According to r²SCAN, Sr3(AsO4)2 (strontium arsenate) (R-3m) has a mass density of 4.96 g/cm3, an energy relative to the most stable decomposition products of -162 meV per atom and a cohesive energy of 5.12 eV per atom.

At the r2SCAN+rVV10 level, TaNb2Te5 (C2/m) shows a mass density of 8.06 g/cm3, an energy relative to the most stable decomposition products of 22 meV per atom, a cohesive energy of 4.79 eV per atom and a density of states at the Fermi level of 0.31 per eV per atom.